Computed values

Crystal  Space group  System  Theory  Result
ScInSiGeO7  P1  P substituting for O (site 2 of 7), 1 in 21  SevenNet-0 (machine-learned potential)  energy of substitution 4.68 eV
AlNbTiC  P-3m1  -  LAK  density of states N(E) averaged over approximately EF ± 0.4 eV 0.306 states/eV per atom